r²SCAN+rVV10 gives a surface Mo atom (bonded to 10 Mo, and to F and C of the adsorbate; level with the adsorbate-free surface's top heavy atom; one of 2 alike) beside intact adsorbed CF2 on clean (110) surface of molybdenum (adsorption density 0.89 nm⁻²) (remark: at best metastable, as a reacted form is lower) a length of the shortest molybdenum–molybdenum bond of 2.67 Å, a largest bonded Mo–Mo distance of 3.15 Å, a surface–adsorbate Mo–F bond length of 2.39 Å and a surface–adsorbate Mo–C bond length of 2.41 Å.